First-principles data

Crystal, Space group, System, Theory, "net atomic charge of Se from Bader analysis, defect charge state +1 [e]"
ordered AlSb0.125As0.875, F-43m, "Se dopant on an As site, ordered-alloy host, Wyckoff position 24g, coordinated by 4 Al atoms (mean bond length 2.47 Å)", DFT (r2SCAN), -1.58